## gas-phase dissociative ionization e⁻ + GeHEt → GeH⁺ + C2H5 + 2 e⁻
PBE0-D3(BJ)//ωB97X-D3(BJ) results
remark: not checked against measurements
thermochemical threshold energy at 0 K: 10.30 eV

## gas-phase ion-pair dissociation e⁻ + ClO2 → ClO⁺ + O⁻ + e⁻
r²SCAN-D4//ωB97X-D3(BJ) results
remark: not checked against measurements
thermochemical threshold energy at 0 K: 12.01 eV

## gas-phase dissociative electron attachment e⁻ + AlCl2(Me-amd) → AlCl(Me-amd) + Cl⁻, Me-amd: N,N'-dimethylacetamidinato
B2GP-PLYP-D3(BJ)//ωB97X-D3(BJ) results
remark: not checked against measurements
thermochemical threshold energy at 0 K: 1.81 eV

## loss of H⁻ from GeH2(NH2)2 on gas-phase electron attachment to leave neutral GeH(NH2)2
PBE0-D3(BJ)//ωB97X-D3(BJ) results
remark: not checked against measurements
thermochemical threshold energy at 0 K: 2.70 eV

## O-loss channel forming RhI2⁻ in DEA to gaseous RhOI2
PBE0-D3(BJ)//ωB97X-D3(BJ) results
remark: not checked against measurements
thermochemical threshold energy at 0 K: 0.13 eV

## gas-phase dissociative electron attachment e⁻ + AlMe2(SH) → AlMe2⁻ + SH
ωB97M-V//ωB97X-D3(BJ) results
remark: not checked against measurements
thermochemical threshold energy at 0 K: 3.35 eV

## gas-phase ion-pair formation e⁻ + WF5(OtBu) → WF5⁻ + OtBu⁺ (rearranged) + e⁻
PBE0-D3(BJ)//ωB97X-D3(BJ) results
remark: not checked against measurements
thermochemical threshold energy at 0 K: 7.69 eV

## O-loss channel forming Ru(OH)⁻ in DEA to gaseous RuO(OH)
r²SCAN-D4//ωB97X-D3(BJ) results
remark: not checked against measurements; a ground state's spin is unsure
thermochemical threshold energy at 0 K: 4.39 eV

## dissociative ionization of gas-phase ClCO by electron impact to give CO⁺ + Cl + 2e⁻
CCSD(T)//ωB97X-D3(BJ) results
remark: not checked against measurements
thermochemical threshold energy at 0 K: 14.21 eV

## the gas-phase dissociative ionization e⁻ + SF3Cl → SF3 + Cl⁺ + 2 e⁻
r²SCAN-D4//ωB97X-D3(BJ) results
remark: not checked against measurements
thermochemical threshold energy at 0 K: 15.40 eV

## gas-phase dissociative ionization e⁻ + CH2OMe → HCHO + CH3⁺ + 2 e⁻, parent molecule: methoxymethyl radical
B2GP-PLYP-D3(BJ)//ωB97X-D3(BJ) results
remark: not checked against measurements
thermochemical threshold energy at 0 K: 10.08 eV

## process (CF3)2CHOH(g) + e⁻ → CF3CH(O)CF3⁺(g, rearranged) + H(g) + 2e⁻, parent molecule: hexafluoroisopropanol
ωB97M-V//ωB97X-D3(BJ) results
thermochemical threshold energy at 0 K: 12.72 eV

## gas-phase ion-pair dissociation e⁻ + AlH2(OH2) → AlH(OH2)⁺ + H⁻ + e⁻
B2GP-PLYP-D3(BJ)//ωB97X-D3(BJ) results
remark: not checked against measurements
thermochemical threshold energy at 0 K: 8.47 eV

## the gas-phase dissociative ionization e⁻ + IrOCl3 → IrCl3⁺ + O + 2 e⁻
ωB97M-V//ωB97X-D3(BJ) results
remark: not checked against measurements; a ground state's spin is unsure
thermochemical threshold energy at 0 K: 13.24 eV

## gas-phase dissociative electron attachment e⁻ + HfCp(NH2)3 → Hf(NH2)3 + Cp⁻
PBE0-D3(BJ)//ωB97X-D3(BJ) results
remark: not checked against measurements
thermochemical threshold energy at 0 K: 2.47 eV

## gas-phase dissociative electron attachment e⁻ + SiEt2Cl → SiEtCl + C2H5⁻
CCSD(T)//ωB97X-D3(BJ) results
remark: not checked against measurements
thermochemical threshold energy at 0 K: 2.44 eV

## gas-phase dissociative ionization e⁻ + Mo(CO)(PMe3) → Mo(CO)⁺ + PMe3 + 2 e⁻
PBE0-D3(BJ)//ωB97X-D3(BJ) results
remark: not checked against measurements
thermochemical threshold energy at 0 K: 8.14 eV

## gas-phase dissociative electron attachment e⁻ + Hf(OEt)4 → Hf(OEt)3⁻ + OEt
ωB97M-V//ωB97X-D3(BJ) results
remark: not checked against measurements; a structure keeps a stray imaginary mode
thermochemical threshold energy at 0 K: 4.75 eV

## gas-phase ion-pair dissociation e⁻ + GeF2(NH2) → GeF(NH2)⁺ + F⁻ + e⁻
PBE0-D3(BJ)//ωB97X-D3(BJ) results
remark: not checked against measurements
thermochemical threshold energy at 0 K: 9.48 eV

## gas-phase ion-pair formation e⁻ + ZnHMe → ZnH⁺ + CH3⁻ + e⁻
B2GP-PLYP-D3(BJ)//ωB97X-D3(BJ) results
remark: not checked against measurements
thermochemical threshold energy at 0 K: 10.99 eV

## gas-phase dissociative electron attachment e⁻ + MoCl5(NMe3) → MoCl4(NMe3) + Cl⁻
r²SCAN-D4//ωB97X-D3(BJ) results
remark: not checked against measurements
thermochemical threshold energy at 0 K: -1.71 eV

## gas-phase dissociative ionization e⁻ + SiMe2(SiH3) → SiMe(SiH3)⁺ + CH3 + 2 e⁻
r²SCAN-D4//ωB97X-D3(BJ) results
remark: not checked against measurements
thermochemical threshold energy at 0 K: 10.43 eV

## gas-phase dissociative ionization e⁻ + AuMe(PF3) → Au(PF3)⁺ + CH3 + 2 e⁻
B2GP-PLYP-D3(BJ)//ωB97X-D3(BJ) results
remark: not checked against measurements
thermochemical threshold energy at 0 K: 10.58 eV

## gas-phase dissociative ionization e⁻ + SiMe3(iPr) → SiMe3 + iPr⁺ + 2 e⁻
PBE0-D3(BJ)//ωB97X-D3(BJ) results
remark: not checked against measurements
thermochemical threshold energy at 0 K: 10.77 eV